Simulation summary

When free-standing defect-free H-phase MoS2 monolayer with one Pd adatom, at 4% biaxial tensile strain (at its adsorption site) is calculated with r2SCAN+rVV10 (remark: this method missed its lab check), the atom-to-midplane distance of the sheet is 2.72 Å.
We ran CCSD(T)//ωB97X-D3(BJ) on gaseous YBr2(NH2) (name: amidodibromoyttrium) (remark: not checked against measurements) and found that its first vertical ionization energy is 9.91 eV, its adiabatic ionization energy is 9.15 eV, its EA_v is 0.99 eV, its electron affinity E(optimized neutral) − E(optimized anion) is 1.17 eV and its anion VDE is 1.31 eV.
We ran r2SCAN+rVV10 on free-standing pentagonal PdSe2 ML with F on one Se site (remark: the carrier is lower when delocalised; such values missed their lab check) and found that its transition level ε(+/0) measured from the VBM is -0.51 eV, its transition level ε(+/0) measured down from the CBM is 2.12 eV and its charge-state transition energy E(+1/0) on the absolute vacuum scale is -6.12 eV.
We ran r2SCAN on r2SCAN+rVV10 geometries on a free-standing (110) film of 10 cation layers cut from zinc blende (F-43m) GaN (indexed on a 4.5 × 4.5 × 4.5 Å cell, bare) (remark: not checked against measurements) and found that its surface formation energy (mean of both faces) is 2.03 J/m², its energy relative to bulk wurtzite (P63mc) is 376.6 meV per cation, its energy of the crystal that it was cut from relative to the bulk wurtzite (P63mc) phase is 13.8 meV per cation and its magnitude of the vacuum-level step across the film is 0.00 eV.
We ran rev-vdW-DF2//r2SCAN+rVV10 on the etch reaction NiCl2(s) + Hacac(g) → NiCl(acac)(g) + HCl(g) of NiCl2(s) (space group R-3m) (remark: only r2SCAN+rVV10 has a lab check's verdict) and found that its overall reaction energy per atom removed is 1.89 eV.
We ran rev-vdW-DF2 on the reaction AlH(CH3)2* → AlH(CH3)* + CH3* on Al-terminated θ-CuAl2(001) (remark: this method missed its lab check) and found that its ETS − EIS, with the adsorbed reactant as initial state is 0.17 eV and its transition-state energy relative to the gas-phase reactant is -1.36 eV.
We ran r2SCAN with spin–orbit coupling + Boltzmann transport with a constant mean free path on SnMo6S8 (space group R-3) (r2SCAN structure) (remark: the same calculation in r2SCAN missed its lab check; the mean Hall coefficient's sign depends on the scattering that is assumed) and found that its ordinary RH (B ∥ a, B → 0, 295 K) is 0.663 ×10⁻¹⁰ m³/C, its low-field ordinary Hall coeff. (295 K, B ∥ c, n-type negative) is 1.04 ×10⁻¹⁰ m³/C and its low-field ordinary Hall constant at 295 K, averaged over field directions (positive if hole-like) is 0.789 ×10⁻¹⁰ m³/C.
We ran HSE06 on an O vacancy near the interface of SiO2 on Si(110) (0.6 Å into the amorphous SiO2 from interface 2, at a site bonded to 2 Si, Fermi level at the VBM of Si, against O2 molecules) (remark: one site in one model; not converged with the cell's size; not checked against measurements) and found that its formation energy (q = +2) is 7.01 eV.
When the elementary step CH2CC* + * → CHCC* + H* on Ru(10-11) is calculated with optB88-vdW//rev-vdW-DF2 (remark: not checked against measurements), the energy of reaction with all species adsorbed separately is -0.12 eV.
We ran LAK on r2SCAN geometries on an O atom (bonded to 4 In at 2.15 to 2.19 Å) in amorphous In-Ga-Zn-O (In:Ga:Zn = 4:1:1) (undefected host, quenched structure no. 4) (remark: such values missed their lab check; a learned potential made the glass) and found that its ¹⁷O C_Q is 1.32 MHz.
When the product complex of the gas-phase ligand exchange HfF4 + AlI3 → HfF3I + AlFI2 (singlet) is calculated with ωB97M-V//ωB97X-D3(BJ) (remark: not checked against measurements), the relative enthalpy at 298 K (vs. separated reactants) is -138.5 kJ mol⁻¹.
When an In atom (with a share of the trapped electrons; neighbours O at 2.07, 2.19, 2.33 and 2.43 Å; nearest metal In at 2.92 Å; 2.65 Å from the defect) at interstitial H (charge -1; as a hydroxyl; nearest metals Zn at 2.4 Å, Ga at 2.6 Å, In at 2.6 Å, In at 2.9 Å and Zn at 3.2 Å) in amorphous InGaZnO4 (a-InGaZnO4) is calculated with r2SCAN (remark: not checked against measurements; a learned potential made the glass; it may ionize in a larger cell; metals trap two of the electrons, and in HSE06 such forms are almost never as stable as charge +1; includes a lasting rearrangement of the glass; without the cell's charged background, about 0.2 eV higher per unit of positive charge; with the core hole its sign may differ), the initial-state ΔBE(In 1s) vs. the In mean in the defect-free film is 0.26 eV and the initial-state In 1s core-level binding energy shift relative to the same atom in the defect-free structure is 0.33 eV.
We ran rev-vdW-DF2 on hexafluoroacetylacetone (enol) adsorbed on bare NiAl(110) (coverage 1.08 × 10¹⁴ cm⁻², molecular state) and found that its min. d(O–Al), adsorbate O to surface Al is 1.87 Å.
We ran TASK on r2SCAN geometries on crystalline GaAs (F-43m) containing 6.25 Si_As impurities per hundred As sites (1.4×10²¹ cm⁻³) (neutral dopants arranged periodically, fixed undoped r2SCAN cell, without spin-orbit interaction) (remark: not checked against measurements) and found that its energy difference between the valence band edge and the Fermi level (Ev − EF) is 0.337 eV and its CBM position above EF is 1.893 eV.
We ran ωB97M-V//ωB97X-D3(BJ) on the gas-phase ion-pair formation e⁻ + SrI → Sr⁺ + I⁻ + e⁻ (remark: not checked against measurements; the neutral has a lower form) and found that its Eth (thermochemical, 0 K) is 5.54 eV.
We ran transition-state theory on optB88-vdW//r2SCAN+rVV10 on the reaction RuO4 → Ru* + O* + O* + O* + O* on pristine Mo(110) (at a gas pressure of 10 Pa, in a 1.12 nm² simulation cell) (remark: r2SCAN+rVV10 missed its lab check on sticking probabilities) and found that its activation energy of the reaction from the adsorbed state, from the local Arrhenius slope at 250 °C is 2.56 eV, its base-10 logarithm of the unimolecular rate constant from the adsorbed state in s⁻¹ at 250 °C is -10.7, its decadic logarithm of the reverse reaction rate constant, k in s⁻¹, at 250 °C is -56.6 and its log10 of the reaction probability per surface collision at 250 °C is 0.0.